Simulation summary

r2SCAN+rVV10 gives Fe2CoPt2Ni in P4mm a total magnetic moment per atom of 1.62 μB per atom.
MN15-L gives CaCuFeGe2 in I-4m2 (+2.4% biaxial strain in the (001) plane) (remark: not the ground state) a total magnetic moment per atom of 0.61 μB per atom.
SevenNet-0 (machine-learned potential) gives Sc4PSe3 in I4/mmm (remark: without LO-TO splitting) a maximum zone-center phonon frequency (no LO-TO splitting) of 311 cm^-1.
r2SCAN meta-GGA predicts that Mn4C in Pm-3m has a total magnetic moment per atom of 2.46 μB per atom.
optB88-vdW predicts that SrPb2Te3 in P-3m1 has a reciprocal of the direction-averaged inverse hole effective mass of 0.244 m_0.
TM predicts that Si4CSn3 in Pmm2 (-2% biaxial strain in the (001) plane) has a density of states within about 0.2 eV of the Fermi energy of 0.153 states/eV per atom.
r2SCAN meta-GGA predicts that ordered NbSe0.5S0.5 in Pmm2 (Pmm2 ordering, 50% unlike pairs) has an average volume per atom of 16.8 A^3/atom.
r2SCAN meta-GGA predicts that BaB2HfO6 in R-3 has a Debye temperature from elastic wave velocities of 399.6 K.
r2SCAN meta-GGA gives NiCr2SnO6 in R3 a CBM effective mass of 2.01 m_0.
WC predicts that MgBiSeS in R3m has a density of states within about 0.2 eV of the Fermi energy of 0.361 states/eV per atom and an average band velocity magnitude at EF of 5.774 10⁵ m/s.
DFT (PBEsol) predicts that FeBiO4 in I4_1/a (at a pressure of 6 GPa) has an average volume per atom of 11.8 A^3/atom.
DFT (PBEsol) gives Ag2SnWO6 in R3 an average volume per atom of 13.4 A^3/atom.
DFT-LDA gives UAl3 in Pm-3m a density of states within about 0.4 eV of the Fermi energy of 1.502 states/eV per atom and a largest atomic spin magnetic moment of 1.784 μ_B.
DFT (PBEsol) gives WNi4Ag3 in I4/mmm (remark: without LO-TO splitting) a maximum zone-center phonon frequency (no LO-TO splitting) of 250 cm^-1.
r2SCAN meta-GGA gives α-Bi2O3 in P2_1/c (+4.5% biaxial strain parallel to (001), zero out-of-plane strain) a nearest-neighbor distance averaged over all atoms of 2.148 Å, a d_min(Bi–first shell) of 2.121 Å and a maximum first-shell Bi–neighbour separation r_max of 2.931 Å.
r2SCAN meta-GGA predicts that FrRbNaSb in P-3m1 has a single-crystal elastic constant C33 of 12.10 GPa, a single-crystal elastic constant C44 of 7.70 GPa, a νH of 0.244, a longitudinal wave velocity of the polycrystalline aggregate of 2.239 km/s, a transverse elastic wave velocity in the polycrystal of 1.302 km/s and a Debye temperature from elastic wave velocities of 120.6 K.
MACE-MPA-0 (machine-learned potential) gives WIr2Co in P4/mmm a Debye temperature from elastic wave velocities of 455.3 K.
HSE06 hybrid DFT gives Ni10HgAu in C2/m ([010], [100] shear strain component = +2.25%) (remark: doubtful: the cells may be in different spin or electronic states, so their differences needn't come from the stated change) a density of states within about 0.4 eV of the Fermi energy of 0.296 states/eV per atom, a spin polarization near the Fermi level of -23.89 %, a largest atomic spin magnetic moment of 1.079 μ_B, an energy relative to the unstrained structure of -1.048 meV/atom and a shearing stress (τ) of 1.292 GPa.
r2SCAN meta-GGA predicts that VCr2B4 in Immm has a unit-cell edge length a of 2.940 Å, a cell length b of 2.940 Å, a lattice parameter c of 13.00 Å, a crystal density of 5.860 g/cm³ and a nearest-neighbor distance averaged over all atoms of 1.931 Å.
SevenNet-0 (machine-learned potential) gives K2SnH5F in I4mm a formation energy per atom of -0.53 eV atom⁻¹.
DFT (PBEsol) predicts that Pt2S2SeTe in P2_1/m has a cell length b of 3.739 Å, a lattice parameter c of 12.90 Å, a crystal density of 9.076 g/cm³, a nearest-neighbor distance averaged over all atoms of 2.453 Å and a β (conventional cell) of 91.03 degrees.
r2SCAN meta-GGA predicts that UO2H2 in R-3m (remark: doubtful) has a reciprocal of the direction-averaged inverse hole effective mass of 0.774 m_0.
r2SCAN meta-GGA predicts that MnCuSn in Pnma has a crystal density of 7.939 g/cm³, a nearest-neighbor distance averaged over all atoms of 2.640 Å, a unit-cell edge length a of 4.971 Å, a cell length b of 4.244 Å, a lattice parameter c of 9.407 Å and an average distance from the Cu site to its 10 nearest neighbors of 2.743 Å.
PET-OMat-S (machine-learned potential) predicts that Ta7Mo in C2/m has an average volume per atom of 17.9 A^3/atom.